{"compound": "w-AlN", "system": "Be_Al–Zn_Al complex, charge +1, spin 3/2, about Cs symmetry, nucleus: N with 3 Al at 1.89 Å, with the most spin", "method": "HSE06", "remark": "a lower, rearranged state exists; a state with opposed spins is lower; the ground state is unsure", "isotropic ¹⁴N hfcc [MHz]": 7.50, "nitrogen-14 anisotropic hyperfine parameter (A∥ − a)/2 [MHz]": 11.9, "¹⁴N nuclear quadrupole coupling constant [MHz]": 5.73, "EFG asymmetry parameter η": 0.01, "net spin within the atom's Voronoi cell [electrons]": 0.776, "PAW-sphere s spin population of the atom [electrons]": 0.018}
{"compound": "h-BN", "system": "C_B–C_B complex, at the measured lattice, charge +1, spin 1/2, about C2v symmetry, nucleus: N with 1 C at 1.39 Å and 2 B at 1.47 to 1.48 Å, 1.39 Å from the atom with the most spin, mean of 2 alike", "method": "DD-PBE0 on HSE06 geometries", "isotropic ¹⁴N hfcc [MHz]": -3.44, "nitrogen-14 anisotropic hyperfine parameter (A∥ − a)/2 [MHz]": 1.83, "¹⁴N nuclear quadrupole coupling constant [MHz]": 2.68, "net spin within the atom's Voronoi cell [electrons]": 0.031}
{"compound": "sinoite (Si2N2O)", "system": "N_O–N_O complex, charge +1, spin 1/2, about Cs symmetry, nucleus: N with 1 N at 1.37 Å and 2 Si at 1.84 Å, part of the defect, 1.37 Å from the atom with the most spin", "method": "PBEsol on HSE06 geometries", "isotropic ¹⁴N hfcc [MHz]": 9.60, "nitrogen-14 anisotropic hyperfine parameter (A∥ − a)/2 [MHz]": 19.4, "¹⁴N nuclear quadrupole coupling constant [MHz]": 3.64, "net spin within the atom's Voronoi cell [electrons]": 0.378}
{"compound": "wurtzite GaN", "space_group": "P63mc", "system": "Li on Ga's site next to interstitial H, charge +1, spin 1, about Cs symmetry, nucleus: N with 4 Ga at 1.94 to 1.96 Å, 3.0 Å from the atom with the most spin, mean of 2 alike", "method": "HSE06", "isotropic ¹⁴N hfcc [MHz]": 1.75, "nitrogen-14 anisotropic hyperfine parameter (A∥ − a)/2 [MHz]": 1.69, "¹⁴N nuclear quadrupole coupling constant [MHz]": 0.40, "EFG asymmetry parameter η": 0.19, "net spin within the atom's Voronoi cell [electrons]": 0.060, "PAW-sphere s spin population of the atom [electrons]": 0.002}
{"compound": "beta-Si3N4", "space_group": "P63/m", "system": "C on Si's site next to Ge on Si's site, charge +1, spin 1/2, about C1 symmetry, nucleus: N with 3 Si at 1.74 to 1.75 Å, 2.79 Å from the atom with the most spin", "method": "PBEsol on HSE06 geometries", "isotropic ¹⁴N hfcc [MHz]": 4.78, "nitrogen-14 anisotropic hyperfine parameter (A∥ − a)/2 [MHz]": 4.65, "¹⁴N nuclear quadrupole coupling constant [MHz]": -1.58, "net spin within the atom's Voronoi cell [electrons]": 0.086}
{"compound": "alpha-quartz SiO2", "space_group": "#154", "system": "N_O–Na_i complex, charge +1, spin 1/2, about C1 symmetry, nucleus: N with 2 Si at 1.72 to 1.73 Å and 1 Na at 2.43 Å, part of the defect and with the most spin", "method": "HSE06", "isotropic ¹⁴N hfcc [MHz]": 24.6, "nitrogen-14 anisotropic hyperfine parameter (A∥ − a)/2 [MHz]": 40.0, "¹⁴N nuclear quadrupole coupling constant [MHz]": 5.68, "EFG asymmetry parameter η": 0.56, "net spin within the atom's Voronoi cell [electrons]": 0.880, "PAW-sphere s spin population of the atom [electrons]": 0.020}
{"compound": "beta-Ga2O3", "space_group": "C2/m", "system": "N on O's site next to Zn on Ga's site, charge +2, spin 1, on the Ga site with 4 O at a mean 1.84 Å and the O site with 3 Ga at a mean 1.91 Å, about C1 symmetry, nucleus: N with 1 O at 1.27 Å and 1 Zn at 2.20 Å, part of the defect and with the most spin", "method": "HSE06", "remark": "the ground state is unsure", "isotropic ¹⁴N hfcc [MHz]": 23.3, "nitrogen-14 anisotropic hyperfine parameter (A∥ − a)/2 [MHz]": -19.1, "¹⁴N nuclear quadrupole coupling constant [MHz]": 2.00, "EFG asymmetry parameter η": 0.79, "net spin within the atom's Voronoi cell [electrons]": 1.324, "PAW-sphere s spin population of the atom [electrons]": 0.033}
{"compound": "InGaZnO4", "space_group": "P2/m", "system": "N on O's site next to N on O's site, Ga and Zn ordered in rows, charge +2, spin 1, on the O site with 2 Ga and 2 Zn at a mean 1.99 Å and the O site with 3 In and 1 Zn at a mean 2.12 Å, about C1 symmetry, nucleus: N with 1 N at 1.29 Å, 1 Ga at 2.00 Å and 2 Zn at 2.08 to 2.19 Å, part of the defect, 1.29 Å from the atom with the most spin", "method": "PBEsol on HSE06 geometries", "remark": "the ground state is unsure", "isotropic ¹⁴N hfcc [MHz]": 8.84, "nitrogen-14 anisotropic hyperfine parameter (A∥ − a)/2 [MHz]": -8.23, "¹⁴N nuclear quadrupole coupling constant [MHz]": 1.14, "net spin within the atom's Voronoi cell [electrons]": 0.635}